formula & symmetry & system & method & ionisation energy [eV] \\
\hline
Sr2Pt3O8(0001) surface & R-3m & terminated by Sr over 3 O, from the bulk band edges & HSE06 & 2.99 \\
Cu10Hg3Zn2Sn5S20(001) surface & C2 & terminated by Hg over S, Cu, S, Sn and S, from the bulk band edges & HSE06 & 5.85 \\
Sr3Ti2VO9(110) surface & C2/m & terminated by half a plane of O over SrTiO, from the bulk band edges & r2SCAN+U & 5.48 \\
Sc6MoO12 & R-3 & (11-20) surface, ending in Sc over O, O, Sc and O, from the bulk band edges & r²SCAN & 5.25 \\
LiSr3RuO6(11-20) surface & R-3c & terminated by 2 Sr over 2 O, from the bulk band edges & r²SCAN & 3.22 \\
MgZnO2 & P3m1 & (10-10) surface, ending in ZnO over MgO, from the bulk band edges & HSE06 & 7.34 \\
Cd4Te3S & Pmm2 & (001) surface, ending in half a plane of Cd over 2 Te, from the bulk band edges & HSE06 & 5.41 \\
alluaudite-like Na3In2(PO4)3(100) surface & - & terminated by O over O and Na3P, from the bulk band edges & r²SCAN & 7.56 \\
Mg4(CN2)N2(102) surface & Pnma & terminated by N (out of MgCN5) over C (out of MgC), Mg (out of MgC), Mg, MgN, MgCN4 (out of MgCN5) and 2 N, from the bulk band edges & HSE06 & 4.82 \\
Zn2SnGeN4(110) surface & I-4 & terminated by ZnGeN2 over N, from the bulk band edges & HSE06 & 6.69 \\
C6H12N2NiO6(001) surface & P21 & terminated by H over OH2 (out of CONH3), C (out of CH), COH, H (out of CH), CNH (out of CONH3) and O, from the bulk band edges & HSE06 & 5.71 \\
Li2SnSe3(11-1) surface & Cc & terminated by half a plane of Se over Sn, from the bulk band edges & r2SCAN+rVV10 & 6.83 \\
Ba2LaBiO6(11-1) surface & C2/m & terminated by O over LaBiO2, from the bulk band edges & r²SCAN & 5.20 \\
SrGeS3(100) surface & C2/m & terminated by Sr over 2 S, from the bulk band edges & HSE06 & 6.89 \\
Ge2TeSe(0001) surface & R-3m & terminated by half a plane of Ge over Se, from the bulk band edges & HSE06 & 4.33 \\
VSiO3 & C2/c & (010) surface, ending in VO2 over VSi2O2, from the bulk band edges & r2SCAN+U & 4.06 \\
BaAu2SiTe4(011) surface & I222 & terminated by half a plane of Ba over Te, from the bulk band edges & r2SCAN+rVV10 & 3.55 \\
La4O4Se3(010) surface & Amm2 & terminated by 2 Se (out of La4O4Se3) over La4O4Se2 (out of La4O4Se3) and La4O4Se3, from the bulk band edges & r²SCAN & 5.56 \\
Sr4Hf3SnO12(100) surface & P-1 & terminated by 2 O over O and Sr2HfSn, from the bulk band edges & HSE06 & 7.24 \\
ScAlN2 & Pmc21 & (100) surface, ending in ScN over AlN, from the bulk band edges & r²SCAN & 3.30 \\
potassium strontium orthophosphate(001) surface & Pnma & terminated by Sr over 2 O, from the bulk band edges & r²SCAN & 4.90 \\
Mg3CdTe4(100) surface & P-43m & terminated by half a plane of Mg over 2 Te, from the bulk band edges & HSE06 & 7.20 \\
HfNb3O6(21-34) surface & R-3 & terminated by Hf0.5Nb0.5O2 (out of HfNb3O6) over Hf0.5Nb2.5O4 (out of HfNb3O6) and HfNb3O6, from the bulk band edges & HSE06 & 3.92 \\
BaFe4O7 & P63/m & (0001) surface, ending in Fe over 3 O, from the bulk band edges & r2SCAN+U & 5.04 \\